{"compound": "S-substituted Ge (Fd-3m, dopant site fraction 3.12%, dopant density 1.4×10²¹ cm⁻³)", "system": "neutral dopants in a periodic supercell, undoped r2SCAN lattice parameters, without SOC, CBM taken at L", "method": "HSE06 on r2SCAN geometries", "remark": "not checked against measurements; a negative gap means that bands overlap; its carriers are neither clearly free nor bound", "calculated gap between the doped cell's filled and empty bands (at the sampled k-points) [eV]": -0.199}
{"compound": "Ge-doped Zn2SnO4 (P4122), 12.5% Ge_Zn, 3.1×10²¹ cm⁻³", "system": "charge-neutral periodic doping, site bonded to 4 oxygen atoms, cell fixed to the undoped r2SCAN lattice, dopant site symmetry 2, no spin-orbit interaction", "method": "HSE06 on r2SCAN geometries", "remark": "not checked against measurements; another form is close in energy, and other methods may prefer it", "calculated gap between the doped cell's filled and empty bands (at the sampled k-points) [eV]": 1.481}
{"compound": "Mo-doped Zn2SnO4 (P4122), 25% Mo_Sn, 3.1×10²¹ cm⁻³", "system": "non-SOC calculation, ordered array of neutral impurities, host at its undoped r2SCAN lattice constants", "method": "DFT-r2SCAN", "remark": "not checked against measurements; other states lie between the host-like edges", "calculated gap between the doped cell's filled and empty bands (at the sampled k-points) [eV]": 0.373}
{"compound": "La-substituted In2O3 (Ia-3, 1.56% of In atoms replaced, dopant density 4.8×10²⁰ cm⁻³)", "system": "charge-neutral periodic doping, site bonded to 6 oxygen atoms, cell fixed to the undoped r2SCAN lattice, dopant site symmetry 2, no spin-orbit interaction", "method": "TASK on r2SCAN geometries", "remark": "not checked against measurements; another form is close in energy, and other methods may prefer it", "calculated gap between the doped cell's filled and empty bands (at the sampled k-points) [eV]": 2.714}
{"compound": "MgZnO2(Pmc21):W_Mg 12.5%, 2.6×10²¹ cm⁻³", "system": "periodically doped ordered alloy, neutral impurities, r2SCAN cell parameters from before doping, excluding SOC", "method": "HSE06 on r2SCAN geometries", "remark": "not checked against measurements; the host is distorted throughout the cell", "calculated gap between the doped cell's filled and empty bands (at the sampled k-points) [eV]": 1.924}